Q: What does PET-MAD-S 1.6+D3(BJ) (machine-learned potential) give for KSnFBr2 in P21/m?
A: The E_f is -1.93 eV/atom.